Simulation summary

| Formula | Symmetry | Case | Theory | Remark | Result |
|---|---|---|---|---|---|
| HfSiO4 | I41/amd | Ti on Hf's site, charge +1, spin 1/2, about C1 symmetry, nucleus: O with 1 Si at 1.65 Å and 2 Hf at 2.17 to 2.26 Å, 2.41 Å from the atom with the most spin | HSE06 | - | ¹⁷O isotropic hyperfine coupling constant -34.6 MHz; anisotropic ¹⁷O hyperfine coupling constant b (A∥ = a + 2b) -37.0 MHz; ¹⁷O quadrupole coupling constant 3.08 MHz; η 0.35; integrated spin magnetization in the atom's Voronoi volume 0.219 electrons; s-orbital spin population in the atom's PAW sphere 0.006 electrons |
| zinc(II) oxide | - | Ag incorporated on the Zn sublattice paired with a vacant Zn site, charge -2, spin 1/2, about Cs symmetry, nucleus: O with 3 Zn at 1.92 to 1.97 Å and 1 Ag at 2.07 Å, 2.07 Å from the atom with the most spin | DD-PBE0 on HSE06 geometries | - | ¹⁷O isotropic hyperfine coupling constant -12.8 MHz; anisotropic ¹⁷O hyperfine coupling constant b (A∥ = a + 2b) -12.7 MHz; ¹⁷O quadrupole coupling constant -0.91 MHz; integrated spin magnetization in the atom's Voronoi volume 0.073 electrons |
| monoclinic hafnium dioxide | P2_1/c | Ta incorporated on the Hf sublattice paired with a N interstitial defect, charge +1, spin 1/2, about C1 symmetry, nucleus: O with 2 Hf at 2.07 Å and 1 Ta at 2.09 Å, 2.61 Å from the atom with the most spin | DD-PBE0 on HSE06 geometries | this charge is never the stable one | ¹⁷O isotropic hyperfine coupling constant -7.67 MHz; anisotropic ¹⁷O hyperfine coupling constant b (A∥ = a + 2b) -4.58 MHz; integrated spin magnetization in the atom's Voronoi volume 0.025 electrons |
| rutile titania | P4_2/mnm | Ir incorporated on the Ti sublattice, charge +3, spin 1, about D2h symmetry, nucleus: O with 3 Ti at 1.93 to 2.01 Å, 3.5 Å from the atom with the most spin, mean of 4 alike | PBEsol on HSE06 geometries | the ground state is unsure | ¹⁷O isotropic hyperfine coupling constant -0.35 MHz; anisotropic ¹⁷O hyperfine coupling constant b (A∥ = a + 2b) -1.16 MHz; integrated spin magnetization in the atom's Voronoi volume 0.014 electrons |
| ordered Hf0.5Zr0.5O2 | Pc | Ti incorporated on the Hf sublattice paired with Y incorporated on the Zr sublattice, polar orthorhombic phase, Hf and Zr in alternate (001) planes, charge 0, spin 1/2, about C1 symmetry, nucleus: O with 2 Hf at 2.02 to 2.19 Å and 1 Zr at 2.16 Å, 4.96 Å from the atom with the most spin | DD-PBE0 on HSE06 geometries | a lower, rearranged state exists | ¹⁷O isotropic hyperfine coupling constant -4.04 MHz; anisotropic ¹⁷O hyperfine coupling constant b (A∥ = a + 2b) -4.22 MHz; ¹⁷O quadrupole coupling constant 1.72 MHz; integrated spin magnetization in the atom's Voronoi volume 0.023 electrons |
| α-aluminium oxide | - | Cl incorporated on the O sublattice paired with Hf incorporated on the Al sublattice, charge +1, spin 1/2, about C1 symmetry, nucleus: O with 3 Al at 1.83 to 1.95 Å and 1 Hf at 2.08 Å, 2.08 Å from the atom with the most spin | r2SCAN on HSE06 geometries | in a test radical the isotropic part was over 25% off the all-electron value | ¹⁷O isotropic hyperfine coupling constant -8.24 MHz; anisotropic ¹⁷O hyperfine coupling constant b (A∥ = a + 2b) -5.96 MHz |
| monoclinic zirconium oxide | P2_1/c | Ge incorporated on the Zr sublattice paired with Y incorporated on the Zr sublattice, charge 0, spin 1/2, about C1 symmetry, nucleus: O with 3 Zr at 2.06 to 2.15 Å, 2.76 Å from the atom with the most spin | PBEsol on HSE06 geometries | a lower, rearranged state exists | ¹⁷O isotropic hyperfine coupling constant -2.21 MHz; anisotropic ¹⁷O hyperfine coupling constant b (A∥ = a + 2b) -4.18 MHz; ¹⁷O quadrupole coupling constant -0.39 MHz; integrated spin magnetization in the atom's Voronoi volume 0.025 electrons |
| hexagonal lanthanum(III) oxide | P-3m1 | Cr incorporated on the La sublattice, charge -2, spin 5/2, about C1 symmetry, nucleus: O with 4 La at 2.33 to 2.65 Å, 2.89 Å from the atom with the most spin | PBEsol on HSE06 geometries | this charge is never the stable one; the ground state is unsure | ¹⁷O isotropic hyperfine coupling constant -3.94 MHz; anisotropic ¹⁷O hyperfine coupling constant b (A∥ = a + 2b) -1.10 MHz; ¹⁷O quadrupole coupling constant -1.84 MHz; integrated spin magnetization in the atom's Voronoi volume 0.069 electrons |
| sinoite (disilicon dinitride oxide) | - | Ni incorporated on the Si sublattice, charge +1, spin 5/2, about C1 symmetry, nucleus: O with 1 Si at 1.61 Å and 1 Ni at 1.75 Å, 1.75 Å from the atom with the most spin | PBEsol on HSE06 geometries | - | ¹⁷O isotropic hyperfine coupling constant -12.2 MHz; anisotropic ¹⁷O hyperfine coupling constant b (A∥ = a + 2b) -2.98 MHz; ¹⁷O quadrupole coupling constant -3.06 MHz; integrated spin magnetization in the atom's Voronoi volume 0.327 electrons |
| cubic yttrium(III) oxide | Ia-3 | Ca incorporated on the Y sublattice paired with N incorporated on the O sublattice, charge +1, spin 1/2, on the Y site with 6 O at a mean 2.28 Å, about C1 symmetry, nucleus: O with 4 Y at 2.22 to 2.35 Å, 3.01 Å from the atom with the most spin | r2SCAN on HSE06 geometries | in a test radical the isotropic part was over 25% off the all-electron value | ¹⁷O isotropic hyperfine coupling constant -2.42 MHz; anisotropic ¹⁷O hyperfine coupling constant b (A∥ = a + 2b) -1.56 MHz |
| α-quartz SiO2 | P3221 | F on O's site next to Hf on Si's site, charge 0, spin 1/2, about C1 symmetry, nucleus: O with 2 Si at 1.62 Å, 1.62 Å from the atom with the most spin, the higher in isotropic coupling's size of 2 such | DD-PBE0 on HSE06 geometries | this charge is never the stable one | ¹⁷O isotropic hyperfine coupling constant -70.8 MHz; anisotropic ¹⁷O hyperfine coupling constant b (A∥ = a + 2b) -16.8 MHz; ¹⁷O quadrupole coupling constant -4.91 MHz; integrated spin magnetization in the atom's Voronoi volume 0.104 electrons |
| argutite (germanium oxide) | - | Al incorporated on the Ge sublattice paired with N incorporated on the O sublattice, charge +1, spin 1/2, about C1 symmetry, nucleus: O with 1 N at 1.42 Å, 1 Al at 1.97 Å and 1 Ge at 2.03 Å, 1.42 Å from the atom with the most spin | r2SCAN on HSE06 geometries | this charge is never the stable one; in a test radical the isotropic part was over 25% off the all-electron value | ¹⁷O isotropic hyperfine coupling constant -17.3 MHz; anisotropic ¹⁷O hyperfine coupling constant b (A∥ = a + 2b) -13.7 MHz |
| monoclinic gallia | - | Be incorporated on the Ga sublattice paired with a H interstitial defect, charge +1, spin 1/2, on the Ga site with 4 O at a mean 1.84 Å, about C1 symmetry, nucleus: O with 3 Ga at 1.87 to 1.99 Å, 2.41 Å from the atom with the most spin | r2SCAN on HSE06 geometries | in a test radical the isotropic part was over 25% off the all-electron value | ¹⁷O isotropic hyperfine coupling constant -56.5 MHz; anisotropic ¹⁷O hyperfine coupling constant b (A∥ = a + 2b) -41.7 MHz |
| magnesia | - | Pt incorporated on the Mg sublattice, charge +1, spin 1/2, about D4h symmetry, nucleus: O with 1 Pt at 2.06 Å and 5 Mg at 2.13 to 2.18 Å, 2.06 Å from the atom with the most spin, mean of 4 alike | DD-PBE0 on HSE06 geometries | - | ¹⁷O isotropic hyperfine coupling constant -8.69 MHz; anisotropic ¹⁷O hyperfine coupling constant b (A∥ = a + 2b) -2.69 MHz; ¹⁷O quadrupole coupling constant -6.25 MHz; integrated spin magnetization in the atom's Voronoi volume 0.010 electrons |
| tetragonal rutile stannic oxide | - | Mo incorporated on the Sn sublattice, charge +1, spin 1/2, about D2h symmetry, nucleus: O with 3 Sn at 2.05 to 2.08 Å, 3.8 Å from the atom with the most spin, mean of 4 alike | PBEsol on HSE06 geometries | - | ¹⁷O isotropic hyperfine coupling constant -19.5 MHz; anisotropic ¹⁷O hyperfine coupling constant b (A∥ = a + 2b) -1.05 MHz; ¹⁷O quadrupole coupling constant 6.63 MHz; integrated spin magnetization in the atom's Voronoi volume 0.009 electrons |